formula; space group; system; method; remark; formation energy [eV]
hexagonal Mg14NiSn; P-6m2; neutral C(i) defect, 32-atom cell, μi = μi(pure element); vdW-DF2; doubtful: it includes the strain energy of another functional's geometry; 0.3
trigonal ZrPdAs; P31m; neutral As(i) defect, 27-atom cell, μi = μi(pure element); vdW-DF3-opt2; doubtful: it includes the strain energy of another functional's geometry; 3.1
IrCo6Ni; P-6m2; neutral Co vacancy (site 2 of 2), 24-atom cell, from the pure elements; GGA-PBEsol; -; 2.1
tetragonal KNaMg2Bi2; P4mm; neutral V(K) defect, 24-atom cell, μi = μi(pure element); AM05; doubtful: it includes the strain energy of another functional's geometry; 1.6